Pt4Sr2GeSi3 (P-4m2, tetragonal)
functional: DFT-r2SCAN
nearest neighbours (Pt–Si): 2.47 Å
nearest neighbours (Pt–Ge): 2.51 Å
nearest neighbours (Sr–Ge): 3.26 Å

C2H3CdCl2N3S (P2_1/c, monoclinic)
functional: r2SCAN+rVV10
elastic constant (C44): 15.6 GPa
elastic constant (C55): 7.2 GPa
elastic constant (C66): 10.7 GPa
elastic constant (C15): -1.2 GPa
elastic constant (C25): 0.0 GPa
elastic constant (C35): 3.6 GPa